| Compound | Space group | Theory | E_onset (direct absorption, α = 1/μm) [eV] | Computed optical absorption onset relative to E_g [eV] | E_onset (direct absorption, α = 10/μm) [eV] | Optical absorption coefficient for vertical transitions at a wavelength of 589 nm [per μm] | Limiting efficiency of a 0.5-micrometre-thick solar cell based on the direct absorption spectrum [%] |
|---|---|---|---|---|---|---|---|
| C3H7CoNO7 | P2_12_12_1 | r2SCAN+U+rVV10 shifted to the HSE06 gap | 4.86 | 0.06 | 6.10 | 0.00 | 0.0 |
| CsBr2F7 | P21/c | r2SCAN shifted to the HSE06 gap | 4.64 | 0.07 | 5.99 | 0.00 | 0.0 |
| ScNa2KBr6 | R3 | r2SCAN+rVV10 shifted to the HSE06 gap | 4.83 | 0.00 | 4.85 | 0.00 | 0.0 |
| U7K2O22 | Pbam | r2SCAN shifted to the HSE06 gap | 3.73 | 0.28 | 4.19 | 0.00 | 0.7 |
| VNa2CsO4 | I-42m | r2SCAN shifted to the HSE06 gap | 5.41 | 0.22 | 5.67 | 0.00 | 0.0 |
| Sr2SeS | R3m | r2SCAN+rVV10 shifted to the HSE06 gap | 3.73 | 0.45 | 3.97 | 0.00 | 0.4 |
| C4H6CuN8 | P2_1/c | r2SCAN+rVV10 shifted to the HSE06 gap | 4.10 | 0.24 | 4.51 | 0.00 | 0.0 |
| AgBCl4 | P-42c | r2SCAN+rVV10 shifted to the HSE06 gap | 5.59 | 0.29 | 6.08 | 0.00 | 0.0 |